Compound  Space group  Method  Remark  Energy of formation [eV per atom]
GeSi2N4  Pm  PBE  doubtful: it includes the strain energy of another functional's geometry  -0.73